{"formula": "AgSb3", "sg": "Pm-3m", "xc": "GGA-PBEsol", "remark": "doubtful: the k-mesh, or the interpolation on it, may be too coarse", "electronic DOS in a window of about ±0.2 eV centered on the Fermi energy [states/eV per atom]": 0.619, "average electron speed at the Fermi level [10⁵ m/s]": 6.872}
{"formula": "HfTe2 (hafnium(IV) telluride)", "sg": "P-3m1", "case": "ε = +2.4% along [0001], all other strain components zero", "xc": "r2SCAN meta-GGA", "electronic DOS in a window of about ±0.2 eV centered on the Fermi energy [states/eV per atom]": 0.223, "average electron speed at the Fermi level [10⁵ m/s]": 4.718}
{"formula": "NiSi2", "sg": "Fm-3m", "case": "+3.6% shear strain between [001] and [110]", "xc": "GGA-PBE", "electronic DOS in a window of about ±0.2 eV centered on the Fermi energy [states/eV per atom]": 0.307, "average electron speed at the Fermi level [10⁵ m/s]": 6.518, "energy relative to the unstrained structure [meV per atom]": 3.535, "stress in shear [GPa]": 2.489}
{"formula": "Co2HfPt2", "sg": "I4/mmm", "xc": "GGA-PBE", "electronic DOS in a window of about ±0.2 eV centered on the Fermi energy [states/eV per atom]": 0.816, "electron spin polarization in an energy window around EF [%]": -46.95, "largest on-site spin moment [μ_B]": 1.641}